Computed values

Formula; Space group; Case; Theory; Result
TiIr2; Fd-3m; -; PBEsol+DMFT; "largest local d moment surviving at long times in the paramagnet 0.230 μ_B; max. instantaneous d moment 1.629 μ_B; quasiparticle mass enhancement 1.132"
tetragonal AlBN2; P-4m2; -3% biaxial strain parallel to (110); DFT-PBEsol; effective mass of electrons 0.41 m_e
PtCu3Al3; R3m; -; DFT-PBEsol; density of states within about 0.2 eV of the Fermi energy 0.338 states/eV per atom
rhombohedral Tl2SrBaI6; R3; under uniaxial strain of +4.5% in the [0001] direction; DFT-PBEsol; cell volume per atom 48.0 Å³/atom